Relaxed structures from a DFT study of Ge on In's site at the In core of the perfect 60° dislocation in InP (F-43m)

They can include metastable forms and reference structures, such as a clean host or a free molecule. Learned potentials proposed many of the starting structures, and made any amorphous part.

The defect in the dipole's cell (GeIn287P288, charge -1), relaxed in r2SCAN:
576
Lattice="19.6787 -20.5315 -0.9592 23.5939 20.5315 0.4259 0 0 16.707" pbc="T T T"
P 25.835 -0.448 -0.3
P 23.946 -3.832 -0.059
In 19.051 -2.972 -0.066
P 16.71 -3.88 0.04
In 26.362 -2.974 -0.048
P 21.716 -7.246 0.124
P 29.091 -7.175 0.136
In 24.123 -6.393 0.092
P 31.589 -3.567 0.077
P 21.509 -17.521 0.206
In 23.966 -16.648 0.201
P 24.132 -14.08 0.222
In 26.578 -13.246 0.229
P 26.64 -10.659 0.191
In 21.775 -9.807 0.2
In 29.075 -9.788 0.217
In 16.901 -6.42 0.207
In 31.521 -6.215 0.185
P 11.417 -0.627 0.24
In 16.792 -16.68 0.265
P 16.943 -14.125 0.337
In 19.336 -13.236 0.262
P 19.376 -10.678 0.261
In 14.609 -9.858 0.4
P 14.546 -7.325 0.409
In 34.219 -2.93 0.356
P 12.231 -10.731 0.541
In 12.06 -3.08 0.453
P 35.1 -0.486 0.526
In 9.823 -6.612 0.643
P 42.149 -0.46 0.563
In 37.534 0.427 0.563
P 7.407 -7.323 0.769
P 9.801 -4.124 0.801
P 37.99 2.957 0.768
In 5.352 -2.924 0.93
In 35.829 7.278 0.902
In 33.412 4.012 1.008
P 33.412 6.53 1.03
P 6.032 -0.437 1.137
In 1.319 0.476 1.097
In 31.01 10.691 1.116
In 8.566 0.391 1.163
P 9.206 2.906 1.194
In 28.64 7.384 1.206
P 28.606 9.905 1.222
In 11.79 3.614 1.28
P 11.767 6.262 1.257
P 26.304 6.422 1.334
In 14.183 7.215 1.324
P 14.203 9.831 1.256
P 21.48 9.819 1.348
In 16.642 10.672 1.322
In 23.878 10.701 1.321
P 16.724 13.252 1.309
P 23.944 13.259 1.347
In 26.337 14.166 1.305
P 16.854 2.96 1.449
P 31.087 3.06 1.392
In 26.462 3.872 1.429
P 19.111 6.393 1.391
In 21.515 7.256 1.389
In 19.168 14.096 1.357
P 19.403 16.657 1.411
P 26.537 16.716 1.392
In 21.857 17.554 1.427
P 14.921 -0.55 1.469
P 24.109 2.968 1.498
In 19.263 3.828 1.485
In 17.263 0.408 1.634
P 22.157 -0.46 1.72
In 24.52 0.432 1.715
P 29.549 -0.301 1.791
P 20.284 -3.845 2.042
In 22.668 -2.983 2.003
P 27.721 -3.742 2.072
In 15.501 -3 2.11
In 30.182 -2.823 2.118
P 25.391 -7.216 2.19
In 20.486 -6.396 2.205
In 27.815 -6.33 2.206
P 17.928 -17.564 2.344
In 20.345 -16.651 2.301
P 20.519 -14.092 2.344
In 22.936 -13.219 2.311
P 22.994 -10.651 2.289
P 30.273 -10.714 2.318
In 25.417 -9.794 2.272
P 18.107 -7.274 2.295
P 32.728 -7.155 2.3
In 15.786 -13.245 2.435
In 18.18 -9.823 2.352
In 35.204 -6.392 2.436
P 15.799 -10.703 2.474
In 13.361 -6.475 2.511
P 13.221 -3.954 2.519
P 35.398 -3.824 2.467
In 37.907 -2.99 2.541
In 34.024 0.604 2.539
Ge 31.412 0.953 2.477
In 11.046 -9.903 2.644
P 11.015 -7.395 2.713
P 38.592 -0.491 2.659
In 41.027 0.435 2.659
In 6.282 -6.433 2.877
In 8.773 -3.169 2.918
In 36.905 3.891 2.876
P 6.37 -3.898 2.999
P 34.527 3.09 3.047
P 36.996 6.426 2.968
In 32.239 7.387 3.126
P 2.441 -0.416 3.187
In 4.91 0.472 3.224
P 5.471 3.003 3.248
P 32.215 9.902 3.188
P 9.522 -0.726 3.283
In 7.982 3.805 3.278
In 29.88 4.161 3.338
P 8.099 6.391 3.282
P 29.825 6.658 3.3
In 10.564 7.197 3.333
In 27.438 10.74 3.331
In 13.001 10.755 3.33
In 13.555 0.263 3.432
P 13.134 2.847 3.391
P 15.447 6.375 3.429
In 25.113 7.286 3.425
P 17.858 9.813 3.419
P 25.062 9.838 3.403
In 20.278 10.672 3.438
P 20.359 13.237 3.446
P 27.475 13.279 3.379
In 22.775 14.121 3.443
P 27.651 2.997 3.51
In 15.551 3.787 3.506
P 22.732 6.4 3.48
In 17.871 7.237 3.47
P 23.004 16.678 3.511
In 25.424 17.602 3.492
P 20.515 2.971 3.593
In 22.897 3.844 3.574
P 18.545 -0.451 3.765
P 25.724 -0.467 3.831
In 20.921 0.428 3.782
In 28.062 0.451 3.756
P 23.938 -3.841 4.115
In 19.054 -2.968 4.11
In 26.35 -2.972 4.125
P 16.713 -3.874 4.216
P 21.712 -7.25 4.299
P 29.094 -7.167 4.312
In 24.118 -6.398 4.266
P 31.598 -3.546 4.262
P 21.506 -17.525 4.385
In 16.781 -16.685 4.439
In 23.964 -16.649 4.379
P 24.132 -14.08 4.399
In 19.331 -13.238 4.437
In 26.578 -13.245 4.405
P 19.373 -10.681 4.436
P 26.641 -10.657 4.367
In 21.772 -9.81 4.375
In 29.076 -9.782 4.391
In 16.909 -6.412 4.384
In 31.521 -6.195 4.363
P 11.417 -0.625 4.416
P 16.938 -14.129 4.512
In 34.23 -2.856 4.539
In 14.624 -9.84 4.575
P 14.553 -7.31 4.586
In 12.061 -3.078 4.63
P 12.247 -10.697 4.715
P 34.971 -0.387 4.694
In 37.426 0.417 4.726
In 9.825 -6.61 4.821
P 42.132 -0.459 4.753
P 7.409 -7.32 4.948
P 37.985 2.939 4.94
P 9.802 -4.122 4.978
In 5.354 -2.924 5.108
In 33.437 4.101 5.148
In 35.858 7.319 5.069
P 33.443 6.609 5.191
P 6.038 -0.438 5.316
In 8.57 0.392 5.341
In 1.308 0.473 5.28
In 31.347 0.966 5.28
In 31.012 10.694 5.297
P 9.209 2.907 5.371
P 31.028 3.454 5.435
P 11.769 6.263 5.434
In 28.639 7.395 5.425
P 14.205 9.832 5.434
P 28.605 9.916 5.42
In 11.792 3.615 5.457
P 26.302 6.429 5.514
In 14.185 7.217 5.501
P 21.484 9.817 5.526
In 16.643 10.677 5.502
In 23.882 10.698 5.499
P 16.724 13.259 5.493
P 23.948 13.256 5.524
In 19.169 14.1 5.537
In 26.34 14.164 5.481
P 14.921 -0.55 5.646
P 16.855 2.96 5.627
In 26.45 3.879 5.572
P 19.113 6.392 5.568
In 21.518 7.254 5.564
P 19.396 16.661 5.593
P 26.541 16.713 5.568
In 21.851 17.553 5.606
P 24.103 2.968 5.678
In 19.264 3.826 5.663
In 17.264 0.408 5.811
P 22.164 -0.456 5.907
P 29.3 -0.373 5.887
In 24.533 0.434 5.907
P 20.284 -3.844 6.218
P 27.69 -3.778 6.243
In 22.668 -2.981 6.177
In 15.501 -3 6.287
In 30.126 -2.815 6.264
In 25.41 -9.805 6.449
P 25.377 -7.232 6.366
In 20.487 -6.395 6.382
In 27.799 -6.353 6.382
P 17.917 -17.569 6.518
In 20.335 -16.655 6.476
P 20.513 -14.096 6.52
In 22.93 -13.225 6.488
P 22.987 -10.658 6.465
P 30.273 -10.712 6.491
In 18.182 -9.822 6.53
P 18.109 -7.273 6.472
P 32.728 -7.149 6.473
In 15.785 -13.243 6.611
In 35.2 -6.369 6.612
P 15.802 -10.701 6.651
In 13.361 -6.474 6.688
P 13.221 -3.953 6.697
P 35.384 -3.795 6.65
In 37.895 -2.983 6.722
In 33.728 0.66 6.737
In 11.046 -9.903 6.821
P 38.522 -0.473 6.829
In 40.977 0.434 6.836
P 11.014 -7.394 6.892
In 36.889 3.895 7.03
In 6.284 -6.432 7.057
In 8.775 -3.168 7.096
P 36.996 6.431 7.137
P 6.372 -3.897 7.178
P 34.512 3.095 7.179
In 32.243 7.382 7.303
P 2.443 -0.421 7.362
In 4.912 0.47 7.399
P 5.471 3.002 7.425
P 32.215 9.899 7.369
P 9.525 -0.726 7.461
In 7.982 3.805 7.454
In 29.869 4.123 7.539
P 8.098 6.391 7.457
P 29.835 6.632 7.517
In 10.564 7.199 7.507
In 13.001 10.76 7.504
In 27.434 10.753 7.521
In 13.558 0.263 7.611
P 13.136 2.847 7.568
P 15.45 6.374 7.606
In 17.874 7.236 7.647
In 25.111 7.285 7.606
P 17.861 9.812 7.596
P 25.063 9.837 7.585
In 20.282 10.67 7.615
P 20.363 13.235 7.622
P 27.475 13.288 7.563
In 22.779 14.118 7.62
P 27.618 3.039 7.691
In 15.554 3.787 7.684
P 22.73 6.401 7.66
P 23.007 16.674 7.685
In 25.427 17.596 7.67
P 20.515 2.97 7.773
In 22.896 3.845 7.752
P 18.542 -0.454 7.944
In 28.112 0.536 7.93
P 25.781 -0.441 8.026
In 20.916 0.427 7.961
P 23.94 -3.834 8.291
In 19.053 -2.971 8.287
In 26.351 -2.962 8.291
In 24.119 -6.395 8.442
P 16.711 -3.877 8.393
P 31.567 -3.548 8.42
P 26.639 -10.662 8.544
P 21.713 -7.248 8.477
P 29.089 -7.178 8.486
In 31.513 -6.198 8.531
P 21.502 -17.525 8.558
In 16.772 -16.684 8.61
In 23.961 -16.65 8.554
P 24.129 -14.083 8.575
In 19.33 -13.239 8.613
In 26.576 -13.248 8.581
P 19.374 -10.681 8.614
In 21.773 -9.809 8.552
In 29.074 -9.789 8.567
In 16.906 -6.416 8.56
P 11.42 -0.624 8.595
P 16.936 -14.128 8.688
In 34.187 -2.842 8.717
In 14.618 -9.848 8.75
P 14.55 -7.317 8.762
In 12.062 -3.078 8.808
P 12.241 -10.713 8.891
P 42.127 -0.459 8.909
P 34.841 -0.332 8.852
In 37.35 0.445 8.889
In 9.825 -6.61 8.999
P 7.41 -7.321 9.128
P 37.967 2.953 9.107
P 9.803 -4.122 9.156
In 35.847 7.3 9.241
In 5.355 -2.926 9.286
In 33.449 4.054 9.284
In 1.304 0.474 9.446
P 33.434 6.566 9.366
P 6.039 -0.44 9.492
In 8.571 0.39 9.518
P 9.208 2.906 9.547
In 31.015 10.693 9.476
P 31.078 3.241 9.561
In 11.791 3.615 9.633
P 11.769 6.263 9.609
In 28.637 7.405 9.611
P 14.204 9.833 9.607
P 28.605 9.922 9.606
P 19.115 6.39 9.747
P 26.301 6.437 9.701
In 14.184 7.217 9.676
In 21.52 7.253 9.746
P 21.485 9.815 9.705
In 16.641 10.68 9.674
In 23.883 10.696 9.68
P 16.724 13.262 9.66
P 23.949 13.254 9.703
In 19.17 14.101 9.709
In 26.342 14.16 9.668
P 26.542 16.709 9.749
P 14.924 -0.551 9.826
P 16.857 2.959 9.806
In 19.267 3.825 9.844
In 26.436 3.89 9.774
P 19.398 16.662 9.763
In 21.853 17.551 9.778
P 24.097 2.967 9.861
In 17.267 0.407 9.992
P 22.164 -0.457 10.085
P 29.303 -0.412 10.074
In 24.531 0.433 10.075
P 20.284 -3.844 10.396
P 27.68 -3.792 10.418
In 22.667 -2.983 10.355
In 31.389 0.881 10.393
P 25.373 -7.236 10.543
In 15.501 -3.002 10.464
In 30.124 -2.879 10.455
In 20.332 -16.655 10.65
P 22.986 -10.66 10.642
In 25.408 -9.81 10.625
P 18.108 -7.272 10.649
P 32.727 -7.15 10.643
In 20.486 -6.395 10.559
In 27.796 -6.368 10.557
P 17.911 -17.565 10.691
P 20.511 -14.096 10.696
In 22.929 -13.226 10.664
P 30.274 -10.715 10.668
In 18.182 -9.82 10.707
In 15.791 -13.237 10.789
P 15.802 -10.696 10.828
In 35.199 -6.371 10.778
P 35.388 -3.793 10.802
In 13.36 -6.479 10.865
P 13.222 -3.958 10.874
In 37.902 -2.978 10.89
In 11.046 -9.911 10.997
P 38.521 -0.464 10.961
In 40.981 0.437 10.989
P 11.014 -7.401 11.068
In 34.037 0.671 11.098
In 6.283 -6.437 11.236
In 36.927 3.914 11.217
In 8.772 -3.172 11.274
P 37 6.445 11.318
P 6.37 -3.901 11.357
P 34.538 3.155 11.37
P 2.442 -0.416 11.529
In 32.257 7.367 11.477
P 32.216 9.884 11.545
P 9.522 -0.729 11.639
In 4.911 0.472 11.572
P 5.47 3.003 11.599
In 7.982 3.804 11.63
P 8.098 6.39 11.634
P 13.133 2.845 11.745
In 29.913 4.079 11.66
P 29.856 6.585 11.672
In 10.564 7.196 11.684
In 27.441 10.734 11.717
In 13.001 10.758 11.679
P 27.477 13.274 11.749
In 13.553 0.261 11.786
P 15.446 6.374 11.781
P 22.734 6.398 11.842
In 17.87 7.236 11.821
In 25.113 7.286 11.794
P 17.858 9.811 11.767
P 25.063 9.837 11.768
In 20.277 10.671 11.789
P 20.36 13.236 11.796
In 22.776 14.12 11.795
In 25.424 17.603 11.843
P 27.645 3.019 11.861
In 15.55 3.786 11.859
In 22.902 3.842 11.942
P 23.007 16.676 11.859
P 20.52 2.97 11.955
P 18.552 -0.451 12.125
In 20.931 0.427 12.146
In 28.076 0.501 12.136
P 25.758 -0.467 12.204
P 23.936 -3.841 12.469
In 19.054 -2.97 12.465
In 26.351 -2.984 12.475
In 24.116 -6.4 12.62
P 16.713 -3.877 12.571
P 31.58 -3.563 12.606
P 21.502 -17.523 12.732
In 23.962 -16.65 12.729
P 26.639 -10.662 12.72
In 21.772 -9.81 12.729
In 29.075 -9.793 12.744
P 21.71 -7.25 12.654
P 29.09 -7.182 12.662
In 16.905 -6.416 12.738
In 31.519 -6.215 12.711
In 16.787 -16.679 12.794
P 24.13 -14.082 12.751
In 19.332 -13.237 12.792
In 26.577 -13.249 12.758
P 19.373 -10.68 12.791
P 11.418 -0.63 12.772
P 16.938 -14.124 12.867
In 14.616 -9.85 12.929
P 14.55 -7.319 12.94
In 34.216 -2.895 12.896
In 12.059 -3.084 12.984
P 12.238 -10.716 13.07
P 42.13 -0.455 13.07
P 35.04 -0.428 13.118
In 37.494 0.435 13.094
In 9.823 -6.619 13.176
P 7.407 -7.335 13.304
P 9.8 -4.129 13.333
P 37.983 2.961 13.298
In 35.847 7.297 13.425
In 5.353 -2.923 13.461
In 33.44 4.048 13.497
In 1.308 0.476 13.616
P 33.433 6.56 13.552
P 6.035 -0.437 13.667
In 8.568 0.392 13.694
P 9.207 2.906 13.724
P 31.079 3.192 13.73
In 31.013 10.677 13.652
In 11.79 3.614 13.81
P 11.767 6.262 13.786
In 28.675 7.322 13.802
P 14.203 9.832 13.783
P 28.62 9.857 13.786
In 16.641 10.676 13.846
P 16.724 13.258 13.828
In 26.334 14.173 13.837
P 19.109 6.391 13.921
P 26.312 6.422 13.879
In 14.183 7.216 13.852
In 21.512 7.256 13.919
P 21.478 9.818 13.88
In 23.874 10.701 13.856
P 23.945 13.258 13.879
In 19.168 14.101 13.882
P 19.4 16.664 13.932
P 26.537 16.72 13.923
P 14.918 -0.554 13.999
P 16.852 2.958 13.981
P 24.125 2.963 14.041
In 19.261 3.826 14.018
In 26.473 3.877 13.956
In 21.856 17.555 13.952
In 17.26 0.406 14.164
P 22.19 -0.451 14.272
P 29.324 -0.425 14.258
In 24.567 0.432 14.282
In 22.671 -2.981 14.535
In 31.465 0.801 14.479
P 20.287 -3.842 14.573
P 27.683 -3.799 14.6
In 15.498 -3.004 14.641
In 30.13 -2.894 14.639
P 25.373 -7.236 14.72
In 20.488 -6.394 14.737
In 27.797 -6.373 14.735
In 20.344 -16.652 14.829
In 22.933 -13.224 14.841
P 22.987 -10.659 14.819
P 30.272 -10.715 14.848
In 25.409 -9.809 14.802
P 18.109 -7.272 14.827
P 32.728 -7.159 14.825
P 17.927 -17.562 14.872
P 20.516 -14.094 14.874
In 18.182 -9.82 14.885
In 15.789 -13.24 14.969
P 15.8 -10.699 15.006
In 13.357 -6.483 15.042
In 35.205 -6.4 14.957
P 35.406 -3.831 14.983
P 13.219 -3.961 15.051
In 37.915 -2.993 15.07
In 11.041 -9.919 15.177
P 11.01 -7.409 15.246
P 38.602 -0.491 15.167
In 41.038 0.436 15.179
In 34.084 0.645 15.25
In 6.281 -6.434 15.407
In 8.772 -3.17 15.448
In 36.915 3.91 15.407
P 6.37 -3.898 15.53
P 36.997 6.44 15.501
P 34.527 3.137 15.573
P 2.438 -0.413 15.706
In 4.908 0.473 15.749
In 32.249 7.354 15.664
P 32.211 9.87 15.724
P 9.521 -0.727 15.814
P 5.469 3.004 15.776
In 7.981 3.805 15.807
P 8.097 6.391 15.812
P 13.132 2.846 15.921
In 29.975 3.938 15.92
P 29.883 6.476 15.877
In 10.563 7.196 15.862
P 17.856 9.813 15.945
P 25.06 9.836 15.936
In 27.432 10.749 15.857
In 13.001 10.751 15.858
P 27.472 13.284 15.909
In 13.554 0.262 15.963
In 15.549 3.787 16.036
P 15.445 6.374 15.959
P 22.726 6.4 16.01
In 17.869 7.237 15.998
In 25.106 7.283 15.961
In 20.275 10.673 15.966
P 20.357 13.238 15.972
In 22.773 14.123 15.972
P 23.004 16.681 16.036
In 25.423 17.605 16.022
P 20.516 2.971 16.124
P 27.658 2.995 16.057
In 22.899 3.845 16.107
P 18.539 -0.455 16.294
In 20.912 0.427 16.31
In 28.185 0.497 16.373
